Calculated properties

Crystal & Space group & Case & Method & Remark & Result \\
\hline
ZnInGaO4 (indium gallium zinc oxide) & R3m & boron atom occupying a zinc lattice site, dopant-favourable growth limit, (Δμ_B, Δμ_Zn) = (-2.19, -0.21) eV with respect to the elements & r2SCAN with HSE06 band edges & not checked against measurements & formation energy with Fermi level at valence band top (charge +1) -1.26 eV; formation energy with Fermi level in mid gap 0.26 eV \\
the reaction MoO(NH)* → Mo(OH)N* on Mo/N-terminated β-Mo2N(001) & - & - & harmonic transition-state theory on optB88-vdW//rev-vdW-DF2 & the same calculation in rev-vdW-DF2 missed its lab check on barriers & log10 of the forward rate constant in s⁻¹ (200 °C) -15.6; log10 of the forward rate constant in s⁻¹ (300 °C) -10.6; log10 of the forward rate constant in s⁻¹ (400 °C) -7.0; log10 of the backward rate constant in s⁻¹ (300 °C) -4.0 \\
Pt(111) clean surface & - & reaction Cl* + SiMe3* → SiMe3Cl (ligand's removal by a reducing agent's fragment; following SiMe3Cl → SiMe3* + Cl*; the grafted Si is bonded to one Pt of the surface), cell cross-section 1.07 nm² parallel to the surface & RPBE//r2SCAN+rVV10 & not checked against measurements; its electronic state is in doubt & reaction energy (to the separated products) -0.49 eV; reaction energy (to the adsorbed products, before desorption) -0.07 eV; desorption energy of the gaseous product -0.42 eV \\
beta-silicon nitride & - & native silicon interstitial, M_tot = 0 μ_B at q = +2, M_tot = 1 μ_B at q = +1 & HSE06 & - & transition level above valence band (+2/+1) 2.20 eV; transition level below conduction band (+2/+1) 3.57 eV \\